Computed values

amorphous oxide with a metal composition of In:Ga:Zn = 1:4:1, O atom (bonded to 3 In and 1 Ga at 1.91 to 2.41 Å), defect-free, melt-quenched sample 4; HSE06 on r2SCAN geometries (remark: such values missed their lab check; a learned potential made the glass); ¹⁷O quadrupole coupling C_Q (eQV_zz/h): -2.26 MHz
amorphous oxide with a metal composition of In:Ga:Zn = 2:1:2, O atom (bonded to 3 In and 1 Zn; to 2 In, 1 Ga and 1 Zn without the defect; 2.14 Å from the defect) at an O vacancy holding one H (charge +1; as H on metal; the missing O was bonded to 3 In and 1 Zn; nearest metals In at 1.8 Å, Zn at 2.0 Å, In at 2.2 Å, Ga at 3.5 Å and Zn at 3.7 Å); LAK on r2SCAN geometries (remark: such values missed their lab check; a learned potential made the glass; includes a lasting rearrangement of the glass); ¹⁷O quadrupole coupling C_Q (eQV_zz/h): 1.86 MHz
amorphous Ga-Zn oxide (Ga:Zn = 5:1), O atom (bonded to 3 Ga; 2.95 Å from the defect) at an O vacancy holding one H (charge +1; as H on metal; the missing O was bonded to 2 Ga and 1 Zn; nearest metals Ga at 1.7 Å, Zn at 2.0 Å, Ga at 2.5 Å, Ga at 2.8 Å and Ga at 3.2 Å); LAK on r2SCAN geometries (remark: such values missed their lab check; a learned potential made the glass); ¹⁷O quadrupole coupling C_Q (eQV_zz/h): 4.98 MHz
a-In-Ga-O (cation ratio In:Ga = 2:1), O atom (bonded to 2 In and 1 Ga; 2.84 Å from the defect) at an O vacancy holding one H (charge +1; as H on metal; the missing O was bonded to 2 In and 2 Ga; nearest metals Ga at 1.8 Å, Ga at 2.6 Å, In at 2.7 Å, Ga at 3.5 Å and Ga at 3.5 Å); DFT (r2SCAN) (remark: such values missed their lab check; a learned potential made the glass; includes a lasting rearrangement of the glass); ¹⁷O quadrupole coupling C_Q (eQV_zz/h): 5.86 MHz; EFG asymmetry parameter η: 0.30